Within PBEsol + Kubo-Greenwood, antisite disorder in titanium aluminide (P4/mmm, #123) (degree of long-range order η = 0.75, 1 for perfect order, 0 for a random alloy, no lattice vibrations, isotropic average) (remark: not checked against measurements) is found to have a residual resistivity of 129 μΩ cm. Within HSE06+rVV10 on r2SCAN+rVV10 geometries, one Ag atom on free-standing pristine monolayer 1H-WSe2, at 6% biaxial tension (where it lands, in a periodic sheet of 81 atoms) (remark: the spin state depends on the k-mesh) is found to have a highest filled level relative to the vacuum (on the atom's side) of -4.48 eV and a lowest empty level relative to the vacuum (on the atom's side) of -4.19 eV. Within PBEsol + Landauer transport, P at the Σ11 STGB (boundary plane (113), tilt axis [11̄0]) in fcc Rh (interstitial, 2.78 solute atoms/nm²) (remark: the same calculation in r2SCAN missed its lab check on pure metals' clean boundaries; may not be converged) is found to have a specific resistance added to the clean boundary's of 0.090 fΩ m², a specific resistance of 0.291 fΩ m², a mean electron reflection probability of 40.6 % and a Landauer conductance per area of 1.394 ×10¹⁵ S/m². Within DFT (r2SCAN), C solute at the Σ9 (111)/(1̄1̄5)[11̄0] asymmetric tilt GB in fcc Cu (solute concentration at the boundary of 1 atom/1.00 nm²) (remark: this method missed its lab check) is found to have a segregation energy from an interstitial site in bulk Cu (negative if bound) (most stable site) of -0.67 eV. An O atom (bonded to 1 Ga and 2 Zn; 2.56 Å from the defect) at interstitial H (charge -1; as H on metal; nearest metals Ga at 1.6 Å, Zn at 1.8 Å, Zn at 2.5 Å, Ga at 2.6 Å and Zn at 2.7 Å) in a-InGaZnO₄ (cooling rate 3 K/ps) was studied in HSE06 on r2SCAN geometries (remark: such values missed their lab check; a learned potential made the glass; usually not the lowest form at this charge; the sign means little, as η is near 1), where its quadrupole coupling C_Q of ¹⁷O equals -3.45 MHz. Within r2SCAN ΔSCF on r2SCAN+rVV10 geometries, a surface Mo atom (bonded to 10 Mo, and to N and Ti of the adsorbate; 0.2 Å above the adsorbate-free surface's top heavy atom) beside intact adsorbed Ti(NMe2)4 on clean Mo(110) surface (adsorption density 0.89 nm⁻²) (remark: its lab check passed, but had no case like this) is found to have a core-level Mo 3d5/2 binding energy (from the Fermi level, calibrated to one measured line) of 227.73 eV, a core-level Mo 3d5/2 binding-energy shift (relative to the substrate's own line) of -0.16 eV, an initial-state part of the Mo 3d5/2 shift (relative to the substrate's own line) of -0.09 eV and a final-state (screening) part of the Mo 3d5/2 shift (relative to the substrate's own line) of -0.07 eV. S on O's site next to interstitial F in monoclinic HfO2 (P21/c) (charge +1, on the O site with 3 Hf at 2.04 to 2.14 Å, atom: F with 3 Hf at 2.16 to 2.44 Å, 5 O at 2.36 to 2.75 Å and 1 S at 2.58 Å, part of the defect) was studied in HSE06 ΔSCF on r2SCAN geometries (remark: such values missed their lab check, which had only other elements), where its core-level F 1s binding-energy shift (relative to F on O's site at charge +1) equals -1.36 eV. A vacancy of N in β-Si3N4 (P63/m) (charge 0, spin 1/2, on the N site with 3 Si at a mean 1.73 Å, about Cs symmetry, nucleus: Si with 3 N at 1.76 to 1.80 Å, 3.02 Å from the atom with the most spin) was studied in PBEsol on HSE06 geometries (remark: the isotropic part lacks core polarization), where its isotropic ²⁹Si hyperfine coupling a equals -169 MHz and its axial ²⁹Si hyperfine coupling b (A∥ = a + 2b) equals -10.3 MHz. the gas-phase electron-impact dissociative ionization e + Ru(C₂H₄)(CO) → Ru(CO)⁺ + C₂H₄ + 2e was studied in ωB97M-V//ωB97X-D3(BJ) (remark: not checked against measurements; unsure, as CCSD(T) disagrees; a ground state's spin is unsure), where its thermochemical threshold energy at 0 K equals 8.70 eV. zinc blende AlN with Gd on 16.7% of the cation sites (stress-free, one quasi-random Al40Gd8N48 cell) was studied in HSE06 on r2SCAN+rVV10 geometries (remark: this method missed its lab check; 4f levels left out), where its theoretical band gap (counting any defect levels) equals 3.98 eV. Within DFT (r2SCAN), an O atom (bonded to 2 In, 1 Ga and 1 Zn; 3.76 Å from the defect) at interstitial H (charge -1; as H on metal; nearest metals In at 1.8 Å, Zn at 1.9 Å, In at 2.3 Å, Ga at 2.5 Å and Zn at 3.4 Å) in amorphous In-Ga-Zn oxide (In:Ga:Zn = 5:1:3) (remark: such values missed their lab check; a learned potential made the glass; usually not the lowest form at this charge) is found to have a quadrupole coupling C_Q of ¹⁷O of 1.57 MHz and a field-gradient asymmetry η of 0.63. The band of the symmetric N-C stretch of CH3 bonded to N (mixed with the rock of CH3 bonded to N; one mode per cell) at the reacting site after the step SiMe3(NMe2) → SiMe3* + NMe2* on clean α-Al₂O₃(0001) surface (lateral cell size 1.4 nm²) was studied in r2SCAN+rVV10 (remark: such values missed their lab check in r2SCAN+rVV10; the product may have lower forms), where its harmonic wavenumber equals 990 cm-1 and its harmonic wavenumber with D in place of H equals 847 cm-1. The reaction EtOH → OEt* + H* (by O-H scission, opening one of the surface's Si-Si bonds; EtOH = ethanol) on H-capped silicon (100)-(2×1) surface, one H on each atom of the dimers (lateral cell area: 1.18 nm²) was studied in ωB97M-V//r2SCAN+rVV10 (remark: not checked against measurements), where its reaction energy (from the separated reactants to the adsorbed products) equals -1.02 eV. the gas-phase dissociation PhSH → Ph + SH (parent molecule: benzenethiol) was studied in B2GP-PLYP-D3(BJ)//ωB97X-D3(BJ) (remark: not checked against measurements), where its bond dissociation energy at 0 K equals 3.70 eV. Within DFT (r2SCAN), an O atom (neighbours Ga at 1.88 Å (which has 3 O), Ga at 1.90 Å (4 O), Ga at 1.92 Å (5 O); 2.95 Å from the defect) at an O vacancy (charge +1; the missing O was bonded to 4 Ga; nearest metals Ga at 1.8 Å, Ga at 2.2 Å, Ga at 2.2 Å, Ga at 2.3 Å and Ga at 3.4 Å) in amorphous Ga2O3 (remark: a learned potential made the glass; this form is never the stable one in HSE06) is found to have a net s spin on the atom (in its PAW sphere) of 0.005 electrons and a net p spin on the atom (in its PAW sphere) of 0.045 electrons. the aqueous conversion of [MoO2(C4H3O6)(OH)(H2O)]²⁻ (distorted octahedral, singlet, ligand bound by 1 alcohol O and 1 carboxyl O, protonated at alcohol O) to [MoO2(C4H3O6)(OH)]²⁻ (octahedral, singlet, ligand bound by 1 alcohol O and 2 carboxyl O, protonated at alcohol O) (balanced by liquid water; ligand, in any protonation state: L-tartrate) was studied in LC-ωPBE-D3(BJ)/SMD//B3LYP-D4 with no outer waters (remark: not checked against measurements), where its standard Gibbs energy change at 25 °C equals -12.8 kJ/mol.